DFT results

One impact of a neutral 25 eV He atom on a-Si3N4 with F and NH after structural rearrangement (normal incidence, impact parameter 1.77 Å to H (0.7 Å above the top) and 1.30 Å to N (at the top), slab at 0 K) was studied in r2SCAN molecular dynamics (remark: one trajectory, not a mean; a learned potential made the glass), where its maximum depth d_max of He below the topmost host atom (negative above it) equals 2.05 Å, its smallest projectile–F internuclear distance during the collision equals 1.31 Å, its smallest projectile–H internuclear distance during the collision equals 1.30 Å, its smallest projectile–N internuclear distance during the collision equals 1.20 Å, its smallest projectile–Si internuclear distance during the collision equals 1.05 Å and its max. recoil KE of any Si slab atom equals 1.19 eV. One impact of a neutral 15 eV He atom on pristine tungsten (100) surface (incidence along the surface normal, lateral distance 1.86 Å to one W at the top and 1.91 Å to another W at the top, slab temperature 0 K) was studied in r2SCAN molecular dynamics (remark: one trajectory, not a mean), where its maximum depth d_max of He below the topmost host atom (negative above it) equals 3.28 Å, its smallest projectile–W internuclear distance during the collision equals 1.17 Å and its max. recoil KE of any W slab atom equals 1.27 eV.